DFT results

Formula  Space group  Method  Result
Sr2Pd4CuGe3  P-4m2, No. 115  DFT (r2SCAN)  average partial charge on strontium by Bader partitioning 1.42 e; average partial charge on palladium by Bader partitioning -0.68 e; average partial charge on copper by Bader partitioning 0.00 e; average partial charge on germanium by Bader partitioning -0.04 e
PaCl5  C2/c, No. 15  r2SCAN+rVV10  average partial charge on protactinium by Bader partitioning 2.66 e; average partial charge on chlorine by Bader partitioning -0.53 e
CaNiSi4O10  P2  r2SCAN+U  average partial charge on calcium by Bader partitioning 1.66 e; average partial charge on nickel by Bader partitioning 1.37 e; average partial charge on silicon by Bader partitioning 3.35 e; average partial charge on oxygen by Bader partitioning -1.64 e
Li2W2O7  P-1, No. 2  DFT (r2SCAN)  average partial charge on lithium by Bader partitioning 0.91 e; average partial charge on tungsten by Bader partitioning 3.08 e; average partial charge on oxygen by Bader partitioning -1.14 e